Computed values

Calculations on the gas-phase dissociation AlH(vinyl) → AlH + C2H3 with r2SCAN-D4//ωB97X-D3(BJ) (remark: not checked against measurements) yield a bond dissociation energy (BDE) at 0 K of 2.45 eV.